First-principles data

HISS gives a Si dangling bond (backed by two Si and one O) with added H near the interface of HfO2/SiO2 on Si(001) (model 2) (0.6 Å into the Si from interface 4, the lower (001) face of Si against SiO2) (remark: one site in one model; a lower structure may be missing; the same calculation in HSE06 missed its lab check) a binding energy (positive if bound) relative to a free H atom (charge 0 before and after) of 3.71 eV, a binding energy (positive if bound) relative to a free H atom (Fermi level at the VBM of Si) of 3.40 eV, a binding energy (positive if bound) relative to a free H atom (Fermi level at mid-gap of Si) of 3.71 eV and a binding energy (positive if bound) relative to a free H atom (Fermi level at the CBM of Si) of 3.71 eV.

transition-state theory on rev-vdW-DF2//r2SCAN+rVV10 gives the reaction MoOF4 → MoF4* + O* at a full inhibitor layer of bis(dimethylamino)dimethylsilane (bound by SiMe2(NMe2)2 → SiC4H12N* + C2H6N*; 1.3 per nm²), less one molecule per cell, on clean (110) surface of tungsten (1.48 nm² cell, gas at 10 Pa) (remark: not checked against measurements; with estimated vibrations) a log10 of the net rate per site in s⁻¹, ignoring competing reactions (250 °C) of 4.2, a log10 of the net rate per site in s⁻¹, ignoring competing reactions (400 °C) of 4.2 and a log10 of the net rate per site in s⁻¹, ignoring competing reactions (550 °C) of 4.0.